{"compound": "Be9C3N2", "space_group": "Immm", "method": "HSE06", "calculated band gap [eV]": 2.61}
{"compound": "Rb2NiTe2", "space_group": "C2/m", "method": "HSE06", "calculated band gap [eV]": 1.44}
{"compound": "Li4ScHf2N5", "space_group": "P21/m", "method": "HSE06", "calculated band gap [eV]": 2.42}
{"compound": "ZnSeO3 (zinc selenite)", "space_group": "Pbca, orthorhombic", "method": "r2SCAN", "calculated band gap [eV]": 4.68}